First-principles data

Q: What does LDA give for the neutral Va(In) defect (site 2 of 3) in ordered In0.375Ga0.25Al0.375As in P222, orthorhombic (32 atoms per supercell, pure elements as reference) (remark: doubtful: it includes the strain energy of another functional's geometry)?
A: The formation energy is 3.60 eV.

Task: estimate the MACE-MPA-0 (machine-learned potential) result for the neutral Sb(Ni) defect (site 1 of 2) in InNi6Sb in P-6m2, hexagonal (24 atoms per supercell, pure elements as reference).
Answer: formation energy 1.27 eV

Task: estimate the rVV10 result for a neutral Ga interstitial in Sc4GaAl3N8 in Cm (32-atom cell, from the pure elements) (remark: doubtful: it includes the strain energy of another functional's geometry).
Answer: formation energy 6.27 eV

Q: What does AM05 give for the neutral Rh(Sb) defect in InRh2Nb2Sb in I-42d, tetragonal (24 atoms per supercell, pure elements as reference) (remark: doubtful: it includes the strain energy of another functional's geometry)?
A: The formation energy is 3.87 eV.